| Crystal | Symmetry | System | Theory | Remark | Result |
|---|---|---|---|---|---|
| Mo4W2C5Si | P3m1 | neutral point defect W(Mo) (site 4 of 4), 48 atoms per supercell, pure elements as reference | DFT (r2SCAN) | - | formation enthalpy -0.04 eV |
| Pd2IrLa3Mg3 | P-62m | (10-10) facet, 19.4 Å thick film | DFT (r2SCAN) | doubtful: it includes the strain energy of another functional's geometry | surface energy γ 0.98 J m-2 |